With r²SCAN-D4//ωB97X-D3(BJ), we obtain for the gas-phase metathesis of Nb(CH3)3Cl2 with SiH3N(CH3)2 to form Nb(N(CH3)2)(CH3)3Cl and SiH3Cl (remark: not checked against measurements) an enthalpy barrier at 298 K with respect to the free reactants on the singlet potential energy surface of 63.2 kJ mol⁻¹. With r²SCAN+rVV10, we obtain for a gain peak (mostly the Si-H stretch of SiH bonded to two Ge and Si) in the infrared difference spectrum (after less before, reacting groups only, field normal to the surface, 20 cm-1 line width) of the step GeH4(g) → GeH3* + H* (at the two atoms of one dimer (bare Si and bare Si)) on clean Si0.5Ge0.5(001)-2×1 (2.5 nm² cell) (remark: not checked against measurements; the product may have lower forms) an infrared intensity per cell of a single line as high as the gain peak of 16 km/mol. Calculations on a single B atom inserted into amorphous W2N (without quantum tunnelling, averaged across cells) with RPBE + harmonic transition-state theory on rescaled r²SCAN geometries and vibrations (remark: not checked against measurements; the glass itself settled at a site, which makes this unsure; a most stable site has a host atom moved to another place, and a lower one may have been missed; a cell of the glass isn't fully settled; the settled glass's own saddles weren't calculated, which makes the barrier unsure; for H in metallic glasses such barriers are mostly above the measured ones; a learned potential made the glass; may be off by several orders of magnitude) yield a log₁₀(D/m² s⁻¹) at 25 °C of -55.6, a log₁₀(D/m² s⁻¹) at 100 °C of -45.7 and a log₁₀(D/m² s⁻¹) at 400 °C of -28.3. Calculations on a shorted capacitor of polar (Pca21) Hf0.5Zr0.5O2 (001) between O-ended IrO2(100) electrodes (8 cation planes thick, ordered alloy, rutile IrO2 strained to fit the film, abrupt single-domain model, polarization counted from cubic fluorite, with 1/2 O removed and 1/2 F added for each outermost cation at its top interface, polarized toward the top interface, planes counted from the interface that the polarization points away from) with r²SCAN+rVV10 (remark: not checked against measurements; an electrode reconstructed; the film became distorted at an interface) yield an electronic density of states D(EF) in cation layer 7 of 0.0017 per eV per cation and an electronic density of states D(EF) in cation layer 8 of 0.034 per eV per cation. With harmonic transition-state theory on optB88-vdW//rev-vdW-DF2, we obtain for the reaction Ir(C2H4)2(acac)* → Ir(C2H4)2* + acac* on Ir(211) precovered with 4.4 Al per nm² (1.82 nm² cell, acac: acetylacetonate) (remark: the same calculation in rev-vdW-DF2 missed its lab check on clean surfaces' barriers; the barrier may be far too high, as the path may not begin at the reactant's lowest pose; no saddle was found on the path; may be too fast, as any rise to the separated fragments isn't counted) a log10 of the reactive sticking coefficient at 300 °C of 0.0. Calculations on an ordered monolayer of the aminosilane C10H12F5NSi (O-H* + R-SiMe2(NMe2) → O-SiMe2R* + HNMe2, R = pentafluorophenyl) on OH-terminated α-quartz SiO2(0001) with 9.7 geminal OH groups per nm² (2.44 molecules per square nanometre, with 2 in the computational cell) with r²SCAN+rVV10 on rev-vdW-DF2 geometries (remark: not checked against measurements) yield a per-molecule reaction energy ΔEr (from the uncoated surface and gaseous reactant, ΔEr < 0 favorable) of -0.74 eV. With rev-vdW-DF2, we obtain for a bilayer of PtSSe (Se-Pt-S from the bottom) on PtSSe (S-Pt-Se from the bottom) in AbC BcA stacking (stacking sequence read from the bottom up, capital letters denote anions) (remark: not checked against measurements; sensitive to the choice of valence shells) a stacking energy relative to AbC AbC of 17.26 meV per unit cell and a van der Waals gap (distance between facing atomic planes) of 3.114 Å. With r²SCAN+rVV10, we obtain for initially bare Si-Co-Si-trilayer-terminated CoSi2(111) after adsorption of 16.4 Br per nm² (1.10 nm² slab cell) (remark: a rebuilt layer, which a real surface needn't reach; r2SCAN+rVV10's magnetism here may be an artefact) an avg. Bader partial charge, added Br on 1 Si of -0.67 e and an average Br–Si bond length of added Br bonded to 1 Si of 2.207 Å. Calculations on the reaction O-H* + GaMe3 → O-GaMe2* + CH4 (first ligand exchange) on hydroxylated monoclinic HfO2(-111), with 2.3 terminal OH and 2.3 bridging OH per nm² (1.31 nm² cell) with RPBE//r²SCAN+rVV10 (remark: not checked against measurements) yield a net energy change from isolated reactants to isolated products at the most favorable site examined of -1.34 eV. Calculations on vacancy-mediated migration of Si in TiRu [Pm-3m] (occupying the Ti lattice site, associated with a missing Ti atom) with optB86b-vdW on r²SCAN geometries (remark: not checked against measurements; an upper bound; activation energies built on it missed their lab check) yield a 3D migration barrier of 2.64 eV and a highest saddle-point energy for solute jumps, relative to the most stable solute–vacancy pair of 1.76 eV. Calculations on an added O atom (bonded to 2 Si at 1.61 to 1.62 Å with an angle of 157°; 4.1 Å into the amorphous SiO2 from the interface) at interstitial O (charge -1; spin moment 1 μB; 4.1 Å into the amorphous SiO2 from the interface) in a stack of SiO2/Si(001) under 1.5% biaxial compressive strain with HSE06 hybrid DFT (remark: one small model of the interface; includes a wider rearrangement of the stack; atoms move off their sites; a lower structure may be missing) yield a ground-state intrinsic atomic orbital (IAO) charge on the oxygen atom of -0.93 e. Calculations on a C atom (bonded to H, 2 C and Mo, and to Ru of the surface) of intact adsorbed Mo(C6H6)2 on (2×2)-O_hcp/Ru(0001) at θ_O = 0.25 (surface coverage 0.99 nm⁻²) with PBEsol ΔSCF on r²SCAN+rVV10 geometries (remark: its lab check passed, but had no case like this; partly dissociated, with a bond stretched by over 18%; at best metastable, as a reacted form is lower; a bond of the surface opens) yield a C 1s binding energy (referenced to the Fermi level, calibrated to one measured line) of 284.59 eV. With harmonic transition-state theory on rev-vdW-DF2, we obtain for the reaction AlH(EtCp)* → AlH* + (EtCp)* on Al/Co-terminated CoAl(110) (remark: this method missed its lab check on barriers; an adsorbate's ring lies on the surface, and has nearly left its metal; no saddle, and the path may rise further) a decadic logarithm of the forward rate coefficient in s⁻¹ at 200 °C of 5.3, a decadic logarithm of the forward rate coefficient in s⁻¹ at 300 °C of 6.8 and a decadic logarithm of the forward rate coefficient in s⁻¹ at 400 °C of 7.8. With r²SCAN+rVV10 on r²SCAN geometries, we obtain for brittle cleavage along a (111) sheet of Ir solutes occupying Rh lattice sites in rhodium metal [Fm-3m] (4.0 Ir atoms/nm² (1 per 4 primitive surface cells), charge-neutral supercell, cleaved between atomic layers 2.19 Å apart) (remark: not checked against measurements) a Griffith work of fracture after relaxation (both fracture surfaces together) of 5.40 J m⁻². With HSE06 hybrid DFT, we obtain for the vacancy-Zr pair (V_O–Zr_Y) in cubic yttria (lowest-energy structure taken separately for each charge) (remark: the spin is unsure; not checked against measurements) an ε(0/-) − Ev of 5.31 eV, a pressure derivative of the (0/-1) level position above the valence-band maximum of 22 meV/GPa and a linear pressure coefficient of E_CBM − ε(0/-1) of 6 meV/GPa. Calculations on the Fe-B pair (Fe_Ga–B_Ga) in wurtzite gallium(III) nitride (charge +1, spin 3, about C1 symmetry, nucleus: Fe with 4 N at 1.94 to 2.06 Å, part of the defect and with the most spin) with HSE06 hybrid DFT (remark: a state with opposed spins is lower; not HSE06's ground state) yield an integrated spin magnetization in the atom's Voronoi volume of 4.147 electrons, a s-projected spin magnetization within the atom's PAW sphere of 0.018 electrons, a PAW-sphere p spin population of the atom of 0.088 electrons and a Nd↑ − Nd↓ in the atom's PAW sphere of 3.945 electrons.